Simulation summary

Calculations on CsKAgSbCl6 (F-43m) with revPBE+D3(BJ) (remark: doubtful: the cell and its end members may not have kept one structure) yield an energy relative to the composition-weighted average of Cs2AgSbCl6 and K2AgSbCl6 in their Fm-3m forms of 0.885 meV/atom.